Simulation summary

Calculations on Cu2ScSb2O4Se2 in I4/mmm with r2SCAN+rVV10 yield an elastic constant (C11) of 175 GPa, an elastic constant (C12) of 102 GPa, an elastic constant (C13) of 34.7 GPa, an elastic constant (C33) of 103 GPa, an elastic constant (C44) of 40.6 GPa and an elastic constant (C66) of 95.9 GPa.